DFT results

Q: What does DFT (LDA) give for the scandium indium sulfide ScInS2 (R-3m, No. 166)?
A: The computed largest energy gap near the Fermi level is 0.371 eV and the computed E_gap (HOMO-LUMO) is 0.371 eV.